Calculated properties

With PBE+D3(BJ), we obtain for WSSe [P3m1] a volume of 18.6 Å³/atom.